Calculated properties

1. am-InGaZnO4, Ga atom (bonded to 5 O; 2.56 Å from the defect) at interstitial H (charge +1; as a hydroxyl; nearest metals Ga at 2.6 Å, In at 2.6 Å, Zn at 2.6 Å, Zn at 2.9 Å and Ga at 3.2 Å): HSE06 on r²SCAN geometries (remark: such values missed their lab check; a learned potential made the glass; includes a lasting rearrangement of the glass) ⁷¹Ga C_Q -16.0 MHz